r2SCAN gives the (10-11) surface of Ba3Ca4H12Br2 (P-6) a surface energy of 0.46 J/m².
band alignment in G0W0 (on r2SCAN's bands) gives the Cs2HfI4Br2 (1 1 0) surface (#44) (remark: about 0.4 eV less on a face of like energy) a margin for making hydrogen at pH 7 by G0W0 of 1.23 eV and a limiting margin for splitting neutral water by G0W0 at the most stable face of 1.23 eV.
the study of doping limits (r2SCAN, against HSE06's band edges) predicts that Si2(CN2)N2 (#41) has a n-type doping limit below the conduction-band bottom of 0.85 eV.
a learned potential, on a structure that the potential relaxed and DFT didn't gives HfV2C2 (R-3m) a volume by a learned potential, on a structure that it relaxed and DFT didn't of 11.67 Å³ per atom, a formation energy by a learned potential, on a structure that it relaxed and DFT didn't of -0.606 eV per atom and an energy above rivals by a learned potential, on a structure that it relaxed and DFT didn't of 136 meV per atom.
r2SCAN gives CuIrO2 (#166) a volume of 12.2 Å³ per atom.
r2SCAN+rVV10 predicts that Zr3In2N2 (#164) has a volume of 16.5 Å³ per atom.
r2SCAN predicts that LiSbTeO6 (#163) has a density of 5.33 g/cm³ and a cohesive energy of 4.05 eV/atom.
r2SCAN+D4 predicts that AgTa2F12 (P-1) (remark: the magnetic order is undecided) has a magnetic moment of 0.07 μB per atom.